{"compound": "*SiH₂OH → *SiH₂ + *OH on the Si-terminated (112) facet of tetragonal-phase WSi₂", "method": "RPBE//rev-vdW-DF2", "forward barrier Ea,fwd, referenced to the adsorbed reactant [eV]": 0.05}
{"compound": "bare Mo(110)", "system": "C atom (in CH3; bonded to 3 H, and to 3 Mo of the surface) of the adsorbed product of the step OMe* → O* + CH3* (earlier: OMe is adsorbed alone), coverage 0.89 per nm²", "method": "r2SCAN on r2SCAN+rVV10 geometries", "remark": "the product may have lower forms", "Bader atomic charge q(C) in the electronic ground state [e]": -0.49, "Bader charge of C with the core hole (hole charge included) [e]": -1.26, "screening electrons gained by the adsorbate with the core hole (Bader count, which overstates charge transfer)": 0.60}
{"compound": "gaseous ZnMe2(NCMe)", "system": "name: (acetonitrile)dimethylzinc", "method": "PBE0-D3(BJ)//ωB97X-D3(BJ)", "remark": "not checked against measurements; the ion is at best metastable; a dipole-bound anion wouldn't show in this basis", "adiabatic electron affinity [eV]": -0.03}
{"compound": "low-density a-InGaZnO₄ (ρ = 5.53 g/cm³)", "system": "O atom (bonded to 1 In, 1 Ga and 1 Zn; 3.50 Å from the defect) at an O vacancy holding two H (charge 0; as two H on metals; the missing O was bonded to 1 Ga and 2 Zn; nearest metals Zn at 1.7 Å, Ga at 2.2 Å, Zn at 2.6 Å, Zn at 3.3 Å and Ga at 3.7 Å)", "method": "HSE06 on r2SCAN geometries", "remark": "such values missed their lab check; a learned potential made the glass; includes a lasting rearrangement of the glass", "electric quadrupole coupling constant C_Q of the O-17 nucleus [MHz]": 5.17}
{"compound": "adsorbate-free AlN(101̄0)", "system": "etch step *AlCl + HCl(g) → *AlCl-Cl + H (on 1 N) (HCl splitting its H-Cl bond; once the site has reacted with 1 HCl), lateral cell size: 0.93 nm²", "method": "r2SCAN+rVV10", "remark": "the saddle covers only a later part of the step; charges from the smooth valence density", "net atomic charge of the reacting Al in the TS from Bader analysis [e]": 2.40, "net atomic charge of the reacting N in the TS from Bader analysis [e]": -2.03, "net atomic charge of the reacting Cl in the TS from Bader analysis [e]": -0.84, "net atomic charge of the reacting H in the TS from Bader analysis [e]": 0.41}
{"compound": "w-Al₀.₆₇Sc₀.₃₃N:Ga with Ga at 16.7% of cation sites", "system": "(0001) film, +1% epitaxial strain, one Al₂₄Sc₁₆Ga₈N₄₈ SQS supercell", "method": "LDA", "remark": "not checked against measurements", "longitudinal acoustic velocity along c (open circuit) [km/s]": 7.92}
{"compound": "AlTi", "space_group": "P4/mmm, no. 123", "system": "random distribution of titanium vacancies, defect-to-lattice-site ratio 5.9:100, corresponding to 12% of the titanium positions", "method": "r2SCAN on PBEsol geometries", "remark": "a cell changed shape, which a film might not allow", "approximate Ti share of the projected DOS at the Fermi level [%]": 97, "approximate Al share of the projected DOS at the Fermi level [%]": 3}
{"compound": "O₂ as a molecular interstitial in an amorphous oxide with cation composition In:Ga = 1:2", "system": "charge 0, as a triplet O2 molecule, with O bonded to In at 2.48 Å, and O bonded to no metal", "method": "r²SCAN", "remark": "a learned potential made the glass", "distance between the two bonded oxygen atoms [Å]": 1.228, "ω_max of the defect (harmonic, host fixed) [cm-1]": 1427, "average Bader charge of those O atoms [e]": -0.10}
{"compound": "clean NiSi(010) surface (indexed in Pnma with b as the shortest axis)", "system": "surface Si atom (bonded to 4 Ni and Si, and to O of the adsorbate; 0.1 Å above the adsorbate-free surface's top heavy atom) beside intact adsorbed SOCl2, coverage 0.89 × 10¹⁴ cm⁻²", "method": "RPBE ΔSCF on r2SCAN+rVV10 geometries", "remark": "its lab check passed, but had no case like this; the thin slab distorts; the surface is metastable, as it has a lower form; at best metastable, as a reacted form is lower", "Si 2p3/2 BE (vs. EF, one-point calibration to experiment) [eV]": 100.06, "Si 2p3/2 relative binding energy (substrate line set to zero) [eV]": 0.39}
{"compound": "TiO₂ in non-crystalline form", "system": "reaction Ti-O + H2 → Ti-H + H-O of one molecule with one Ti-O bond, one representative bond, d(Ti–O) = 1.92 Å, forming ∠Ti–O–Ti = 97° and 155°, attacked Ti bound to 6 O, leaving O to 3 Ti", "method": "r2SCAN on r2SCAN+rVV10 geometries", "remark": "barely checked against measurements; a learned potential made the glass; other bonds change too; probably about 0.2 eV too low, to judge by coupled cluster on molecules; the search is unsure in glasses with a metal; reducing the cations instead may be far more favourable; the attacked bond doesn't fully break", "transition-state energy relative to the gas-phase molecule and pristine glass [eV]": 2.20, "transition-state energy above the molecule's lowest state beside the bond [eV]": 1.39}
{"compound": "gaseous Fe(C6H6)", "system": "name: (benzene)iron", "method": "binary-encounter-Bethe (BEB) theory on Hartree-Fock orbitals with an ωB97M-V threshold", "remark": "not checked against measurements; Hartree-Fock's electronic state may differ from DFT's; spin-contaminated", "k_ion (Maxwellian electrons, kBT = 2 eV) [m³/s]": 2e-15, "k_ion (Maxwellian electrons, kBT = 3 eV) [m³/s]": 8.4e-15, "k_ion (Maxwellian electrons, kBT = 5 eV) [m³/s]": 3.5e-14, "k_ion (Maxwellian electrons, kBT = 10 eV) [m³/s]": 1.4e-13}
{"compound": "the aqueous equilibrium [TeCl4(H2O)2] + Cl⁻ ⇌ [TeCl5]⁻ + 2 H2O", "method": "ωB97M-V/SMD//B3LYP-D4 with 12 explicit outer waters plus a DLPNO-CCSD(T) correction found without them", "remark": "the same calculation in ωB97M-V/SMD missed its lab check; the method's mean absolute error on like measurements is 2.3 log units", "log10 K_assoc at T = 25 °C": 4.0}